Computed values

When gaseous BMe2(OMe) (name: methoxydimethylborane) is calculated with G0W0@ωB97X-D3(BJ)//ωB97X-D3(BJ), the vertical ionization energy from occupied level 1 (counted from the HOMO, degenerate levels as one) is 10.8 eV, the vertical ionization energy from occupied level 2 (counted from the HOMO, degenerate levels as one) is 11.5 eV, the vertical ionization energy from occupied level 3 (counted from the HOMO, degenerate levels as one) is 12.4 eV, the vertical ionization energy from occupied level 4 (counted from the HOMO, degenerate levels as one) is 13.2 eV, the vertical ionization energy from occupied level 5 (counted from the HOMO, degenerate levels as one) is 13.6 eV and the vertical ionization energy from occupied level 6 (counted from the HOMO, degenerate levels as one) is 13.8 eV.